Simulation summary

BN (boron nitride) [Fmm2], +3% shear strain between [100] and [010] by HSE06+BSE (remark: doubtful: the k-points may have missed a band edge, or a crossing of bands) → lowest direct exciton binding energy 0.730 eV [lab value: unstrained BN (hexagonal, P63/mmc): exciton binding energy = 150 meV (approximate)]
CoU2S5 [C2/c], +1.5% biaxial strain in the (001) plane by PET-OMat-S (machine-learned potential) → total energy per atom referenced to zero strain 2.760 meV/atom, direction-averaged in-plane stress σip (positive for tension) 1.528 GPa
Ca2AuO2I [R-3m] by r2SCAN meta-GGA → θD from the mean sound velocity 244.1 K
Sr3NiO4 [Pm-3m], on the lattice of Sr3PbO4 by AM05+U → hole eff. mass (directional harmonic avg.) 0.833 m0, largest atomic spin magnetic moment 1.733 μ_B
Bi3NiCo2La9 [P-3m1], +2.4% uniaxial strain along [1-100] by PET-MAD-S 1.6 (machine-learned potential) → total energy per atom referenced to zero strain 2.203 meV/atom, σ_uniaxial (tensile > 0) 0.950 GPa
In2Ga2PAsSb2 [Amm2] by PBEsol+D3(BJ) (remark: doubtful: it includes the strain energy of another functional's geometry) → enthalpy of formation -0.07 eV per atom
Ti2PtNiCu2Al2 [P-4m2] by vdW-DF → enthalpy of formation -0.60 eV per atom
Ag3FeF7 [Cmmm], +5.4% shear strain between [100] and [001] by DFT (PBEsol) → reflectivity at 589 nm 1.841 %, index of refraction at 589 nm 1.196, imaginary part of the refractive index at 589 nm 0.227, index of refraction at 193 nm 1.611, imaginary part of the refractive index at 193 nm 0.482